First-principles data

- two-atom system of uncharged Pd and Cs in free space, lowest electronic state found, head-on collision, by centre-of-mass energy: scalar-relativistic MP2 (remark: not checked against measurements) distance of closest approach at 1 eV 1.973 angstrom, distance of closest approach at 3 eV 1.874 angstrom, distance of closest approach at 10 eV 1.695 angstrom, distance of closest approach at 30 eV 1.482 angstrom, distance of closest approach at 100 eV 1.223 angstrom, distance of closest approach at 300 eV 0.987 angstrom
- two-atom system of uncharged Cl and Os in free space, lowest electronic state found, head-on collision, by centre-of-mass energy: scalar-relativistic PBE0 (remark: not checked against measurements; lacks spin-orbit coupling, which matters here) distance of closest approach at 1 eV 1.687 angstrom, distance of closest approach at 3 eV 1.628 angstrom, distance of closest approach at 10 eV 1.494 angstrom, distance of closest approach at 30 eV 1.301 angstrom, distance of closest approach at 100 eV 1.055 angstrom
- two-atom system of uncharged Ba and Pt in free space, lowest electronic state found, head-on collision, by centre-of-mass energy: scalar-relativistic ωB97M-V (remark: not checked against measurements) distance of closest approach at 300 eV 1.026 angstrom, distance of closest approach at 1000 eV 0.775 angstrom, distance of closest approach at 3000 eV 0.571 angstrom
- two-atom system of uncharged Al and Rb in free space, lowest electronic state found, head-on collision, by centre-of-mass energy: scalar-relativistic MP2 (remark: not checked against measurements) distance of closest approach at 1000 eV 0.501 angstrom, distance of closest approach at 3000 eV 0.3268 angstrom
- an isolated pair of neutral Co and Tc atoms, lowest electronic state found, head-on collision, by centre-of-mass energy: scalar-relativistic LDA (remark: not checked against measurements) distance of closest approach at 1000 eV 0.599 angstrom, distance of closest approach at 3000 eV 0.422 angstrom
- an isolated pair of neutral Hf atoms, lowest electronic state found, head-on collision, by centre-of-mass energy: scalar-relativistic Hartree-Fock (remark: not checked against measurements) distance of closest approach at 300 eV 0.972 angstrom, distance of closest approach at 1000 eV 0.747 angstrom, distance of closest approach at 3000 eV 0.570 angstrom
- two-atom system of uncharged P and Ir in free space, lowest electronic state found, head-on collision, by centre-of-mass energy: scalar-relativistic ωB97M-V (remark: not checked against measurements; lacks spin-orbit coupling, which matters here) distance of closest approach at 1 eV 1.593 angstrom, distance of closest approach at 3 eV 1.545 angstrom, distance of closest approach at 10 eV 1.434 angstrom, distance of closest approach at 30 eV 1.269 angstrom, distance of closest approach at 100 eV 1.039 angstrom, distance of closest approach at 300 eV 0.815 angstrom
- two-atom system of uncharged Sr and Ta in free space, lowest electronic state found, head-on collision, by centre-of-mass energy: scalar-relativistic CCSD(T) (remark: not checked against measurements) distance of closest approach at 300 eV 0.938 angstrom, distance of closest approach at 1000 eV 0.692 angstrom
- two-atom system of uncharged Kr and Xe in free space, lowest electronic state found, head-on collision, by centre-of-mass energy: scalar-relativistic ωB97M-V (remark: the same calculation in r2SCAN missed its lab check on noble gases' repulsion below 80 eV) distance of closest approach at 1 eV 2.830 angstrom, distance of closest approach at 3 eV 2.484 angstrom, distance of closest approach at 10 eV 2.073 angstrom, distance of closest approach at 30 eV 1.673 angstrom, distance of closest approach at 100 eV 1.276 angstrom, distance of closest approach at 300 eV 0.962 angstrom
- two-atom system of uncharged P and Ca in free space, lowest electronic state found, head-on collision, by centre-of-mass energy: scalar-relativistic ωB97M-V (remark: not checked against measurements) distance of closest approach at 1000 eV 0.441 angstrom, distance of closest approach at 3000 eV 0.2825 angstrom
- an isolated pair of neutral N and Ge atoms, lowest electronic state found, head-on collision, by centre-of-mass energy: scalar-relativistic LDA (remark: not checked against measurements) distance of closest approach at 1 eV 1.272 angstrom, distance of closest approach at 3 eV 1.233 angstrom, distance of closest approach at 10 eV 1.139 angstrom, distance of closest approach at 30 eV 0.993 angstrom, distance of closest approach at 100 eV 0.774 angstrom, distance of closest approach at 300 eV 0.566 angstrom
- two-atom system of uncharged Ga and Ba in free space, lowest electronic state found, head-on collision, by centre-of-mass energy: scalar-relativistic MP2 (remark: not checked against measurements) distance of closest approach at 1 eV 2.364 angstrom, distance of closest approach at 3 eV 2.127 angstrom, distance of closest approach at 10 eV 1.792 angstrom, distance of closest approach at 30 eV 1.485 angstrom, distance of closest approach at 100 eV 1.160 angstrom, distance of closest approach at 300 eV 0.901 angstrom
- two-atom system of uncharged Mg and Se in free space, lowest electronic state found, head-on collision, by centre-of-mass energy: scalar-relativistic CCSD(T) (remark: not checked against measurements) distance of closest approach at 1 eV 1.782 angstrom, distance of closest approach at 3 eV 1.678 angstrom, distance of closest approach at 10 eV 1.476 angstrom, distance of closest approach at 30 eV 1.210 angstrom, distance of closest approach at 100 eV 0.910 angstrom, distance of closest approach at 300 eV 0.689 angstrom
- two-atom system of uncharged Ni and Se in free space, lowest electronic state found, head-on collision, by centre-of-mass energy: scalar-relativistic Hartree-Fock (remark: not checked against measurements) distance of closest approach at 1 eV 1.894 angstrom, distance of closest approach at 3 eV 1.756 angstrom, distance of closest approach at 10 eV 1.517 angstrom, distance of closest approach at 30 eV 1.268 angstrom, distance of closest approach at 100 eV 1.004 angstrom, distance of closest approach at 300 eV 0.793 angstrom
- an isolated pair of neutral N and Re atoms, lowest electronic state found, head-on collision, by centre-of-mass energy: scalar-relativistic PBE0 (remark: not checked against measurements; lacks spin-orbit coupling, which matters here) distance of closest approach at 1 eV 1.304 angstrom, distance of closest approach at 3 eV 1.269 angstrom, distance of closest approach at 10 eV 1.182 angstrom, distance of closest approach at 30 eV 1.044 angstrom, distance of closest approach at 100 eV 0.850 angstrom
- two-atom system of uncharged Mo and Sb in free space, lowest electronic state found, head-on collision, by centre-of-mass energy: scalar-relativistic LDA (remark: not checked against measurements) distance of closest approach at 1 eV 1.928 angstrom, distance of closest approach at 3 eV 1.862 angstrom, distance of closest approach at 10 eV 1.714 angstrom, distance of closest approach at 30 eV 1.504 angstrom, distance of closest approach at 100 eV 1.214 angstrom, distance of closest approach at 300 eV 0.950 angstrom
- two-atom system of uncharged Os and Pb in free space, lowest electronic state found, head-on collision, by centre-of-mass energy: scalar-relativistic Hartree-Fock (remark: not checked against measurements; lacks spin-orbit coupling, which matters here) distance of closest approach at 1 eV 2.235 angstrom, distance of closest approach at 3 eV 2.102 angstrom, distance of closest approach at 10 eV 1.875 angstrom, distance of closest approach at 30 eV 1.615 angstrom, distance of closest approach at 100 eV 1.311 angstrom
- two-atom system of uncharged Be and Se in free space, lowest electronic state found, head-on collision, by centre-of-mass energy: scalar-relativistic CCSD(T) (remark: not checked against measurements) distance of closest approach at 1000 eV 0.3188 angstrom, distance of closest approach at 3000 eV 0.1902 angstrom
- two-atom system of uncharged Ge and Nb in free space, lowest electronic state found, head-on collision, by centre-of-mass energy: scalar-relativistic ωB97M-V (remark: not checked against measurements) distance of closest approach at 1000 eV 0.616 angstrom, distance of closest approach at 3000 eV 0.4385 angstrom
- two-atom system of uncharged P and Cl in free space, lowest electronic state found, head-on collision, by centre-of-mass energy: scalar-relativistic Hartree-Fock (remark: not checked against measurements) distance of closest approach at 1 eV 1.630 angstrom, distance of closest approach at 3 eV 1.550 angstrom, distance of closest approach at 10 eV 1.395 angstrom, distance of closest approach at 30 eV 1.198 angstrom, distance of closest approach at 100 eV 0.933 angstrom, distance of closest approach at 300 eV 0.654 angstrom
- two-atom system of uncharged Rb and La in free space, lowest electronic state found, head-on collision, by centre-of-mass energy: scalar-relativistic r²SCAN (remark: not checked against measurements) distance of closest approach at 300 eV 0.965 angstrom, distance of closest approach at 1000 eV 0.699 angstrom, distance of closest approach at 3000 eV 0.4951 angstrom
- two-atom system of uncharged Ne and Ir in free space, lowest electronic state found, head-on collision, by centre-of-mass energy: scalar-relativistic LDA (remark: not checked against measurements; lacks spin-orbit coupling, which matters here) distance of closest approach at 1 eV 1.919 angstrom, distance of closest approach at 3 eV 1.656 angstrom, distance of closest approach at 10 eV 1.424 angstrom, distance of closest approach at 30 eV 1.204 angstrom, distance of closest approach at 100 eV 0.955 angstrom
- two-atom system of uncharged Rh and Bi in free space, lowest electronic state found, head-on collision, by centre-of-mass energy: scalar-relativistic PBE0 (remark: not checked against measurements; lacks spin-orbit coupling, which matters here) distance of closest approach at 1 eV 2.001 angstrom, distance of closest approach at 3 eV 1.908 angstrom, distance of closest approach at 10 eV 1.743 angstrom, distance of closest approach at 30 eV 1.537 angstrom, distance of closest approach at 100 eV 1.269 angstrom
- an isolated pair of neutral Ru and In atoms, lowest electronic state found, head-on collision, by centre-of-mass energy: scalar-relativistic CCSD(T) (remark: not checked against measurements; less sure, as one determinant describes the pair poorly) distance of closest approach at 10 eV 1.712 angstrom, distance of closest approach at 30 eV 1.484 angstrom
- two-atom system of uncharged Ge and Zr in free space, lowest electronic state found, head-on collision, by centre-of-mass energy: scalar-relativistic ωB97M-V (remark: not checked against measurements) distance of closest approach at 1 eV 1.884 angstrom, distance of closest approach at 3 eV 1.792 angstrom, distance of closest approach at 10 eV 1.608 angstrom, distance of closest approach at 30 eV 1.377 angstrom, distance of closest approach at 100 eV 1.095 angstrom, distance of closest approach at 300 eV 0.842 angstrom
- two-atom system of uncharged Ge and Sr in free space, lowest electronic state found, head-on collision, by centre-of-mass energy: scalar-relativistic Hartree-Fock (remark: not checked against measurements) distance of closest approach at 1 eV 2.322 angstrom, distance of closest approach at 3 eV 2.138 angstrom, distance of closest approach at 10 eV 1.766 angstrom, distance of closest approach at 30 eV 1.432 angstrom, distance of closest approach at 100 eV 1.109 angstrom, distance of closest approach at 300 eV 0.841 angstrom
- two-atom system of uncharged Cr and Y in free space, lowest electronic state found, head-on collision, by centre-of-mass energy: scalar-relativistic MP2 (remark: not checked against measurements; less sure, as one determinant describes the pair poorly; far from CCSD(T), as second order isn't enough) distance of closest approach at 3 eV 1.568 angstrom
- two-atom system of uncharged S and Cr in free space, lowest electronic state found, head-on collision, by centre-of-mass energy: scalar-relativistic CCSD(T) (remark: not checked against measurements) distance of closest approach at 1 eV 1.606 angstrom, distance of closest approach at 3 eV 1.530 angstrom, distance of closest approach at 10 eV 1.374 angstrom, distance of closest approach at 30 eV 1.167 angstrom, distance of closest approach at 100 eV 0.908 angstrom, distance of closest approach at 300 eV 0.694 angstrom
- an isolated pair of neutral Mn and Te atoms, lowest electronic state found, head-on collision, by centre-of-mass energy: scalar-relativistic r²SCAN (remark: not checked against measurements) distance of closest approach at 1000 eV 0.616 angstrom, distance of closest approach at 3000 eV 0.4401 angstrom
- two-atom system of uncharged C and Sb in free space, lowest electronic state found, head-on collision, by centre-of-mass energy: scalar-relativistic ωB97M-V (remark: not checked against measurements) distance of closest approach at 1000 eV 0.4299 angstrom, distance of closest approach at 3000 eV 0.273 angstrom
- two-atom system of uncharged Mn and Zr in free space, lowest electronic state found, head-on collision, by centre-of-mass energy: scalar-relativistic PBE0 (remark: not checked against measurements) distance of closest approach at 1000 eV 0.586 angstrom, distance of closest approach at 3000 eV 0.4057 angstrom
- an isolated pair of neutral K and Cr atoms, lowest electronic state found, head-on collision, by centre-of-mass energy: scalar-relativistic LDA (remark: not checked against measurements) distance of closest approach at 1 eV 1.991 angstrom, distance of closest approach at 3 eV 1.759 angstrom, distance of closest approach at 10 eV 1.477 angstrom, distance of closest approach at 30 eV 1.211 angstrom, distance of closest approach at 100 eV 0.921 angstrom, distance of closest approach at 300 eV 0.700 angstrom